Simulation summary

* a-SiO$_{2}$ with 4.1 surface OH sites per nm², loss peak (mostly the O-H stretch of hydrogen-bonded OH bonded to Si) in the infrared difference spectrum (after less before, reacting groups only, field normal to the surface, 20 cm-1 line width) of the step O-H* + O-MoCl4* → (O)2MoCl3* + HCl (earlier: MoCl5 binds at O-H and loses Cl as HCl), 1.5 nm² surface cell: r²SCAN+rVV10 (remark: such values missed their lab check in r2SCAN+rVV10; one small patch, and a learned potential made the glass; the product may have lower forms) harmonic frequency ω 3585 cm-1